LiInO2 (space group I41/amd), -3.6% biaxial strain in the (001) plane, other dimensions held / PET-MAD-S 1.6 (machine-learned potential) / strain energy E_s: 36.02 meV atom⁻¹ / direction-averaged in-plane stress σ_ip (positive for tension): -16.49 GPa
W2ZrS3Se3, 2D sheet / vdW-DF (remark: doubtful) / ionization energy: 5.79 eV
CuGaSSe (space group P3m1, trigonal), uniaxially strained by +0.75% along [0001] / GGA-PBEsol / lattice parameter a: 3.843 Å / lattice parameter c: 6.350 Å / mass density: 4.995 g/cm^3 / average nearest-neighbor distance ⟨d_NN⟩: 2.301 Å / minimum first-shell distance around Se: 2.346 Å / longest Se bond length in the first coordination shell: 2.347 Å
CO2 (space group Ima2, orthorhombic) / GLLB-SC / calculated energy gap: 10.93 eV
HfSSe (space group P-3m1, trigonal), P-3m1 ordered phase, 12% dissimilar pairs / PET-MAD-S 1.6+D3(BJ) (machine-learned potential) / average volume per atom: 23.7 Å^3/atom
YSc2AlN4 (yttrium scandium aluminum nitride) (space group Cm, monoclinic) / PBE+rVV10L / calculated energy gap: 0.39 eV
open-framework Si (Si24) (space group Cmcm), -3.6% uniaxial strain along [010] / SCC-DFTB (tight binding) / electron effective mass m*: 0.40 mₑ [measured: unstrained Si (phase not stated): electron mass = 0.19 m_e (lowest value of the anisotropic mass)]
MgAl2O4 (magnesium aluminum oxide) (space group Imma, orthorhombic), -1.2% equibiaxial strain in (010) / GGA-PBE / strain energy E_s: 3.652 meV atom⁻¹ / direction-averaged in-plane stress σ_ip (positive for tension): -5.150 GPa
cubic perovskite CsCdF3, -1% equibiaxial strain in (001) / GGA-PBEsol (remark: doubtful) / harmonic mean of the directional hole effective masses: 1.013 mₑ
NaAlMnO4 (sodium aluminum manganese oxide) (space group P6_222, hexagonal) / PBE+U / lattice parameter a: 5.941 Å / lattice parameter c: 10.71 Å
Sc3YB2N6 (space group Cm, monoclinic), -3% equibiaxial strain in (100) / PET-OMAD-S (machine-learned potential) / average volume per atom: 13.9 Å^3/atom
CaI2 (calcium iodide) (space group Pnnm, orthorhombic), uniaxially strained by +1.6% along [010] / DFT-LDA / average volume per atom: 37.9 Å^3/atom
rock-salt MgSe (space group Fm-3m) / GGA-PBE / mass density: 4.105 g/cm^3 / average nearest-neighbor distance ⟨d_NN⟩: 2.754 Å / lattice parameter a: 5.508 Å / average distance from the Mg site to its 6 nearest neighbors: 2.754 Å [measured: density = 4.2 g/cm³ (rock salt), a = 5.462 Å (rock salt)]
ordered Hf0.25Zr0.5Ti0.25O2 (space group C222, orthorhombic), uniaxially strained by +1.6% along [001] / GGA-PBEsol / average volume per atom: 13.4 Å^3/atom
Mn21Ge2C6 (space group Fm-3m, cubic) / GGA-PBE / net spin moment: 0.69 μ_B/atom
CrMoO6 (chromium molybdenum oxide) (space group P4/mmm, tetragonal) / MACE-MPA-0 (machine-learned potential) / average volume per atom: 13.5 Å^3/atom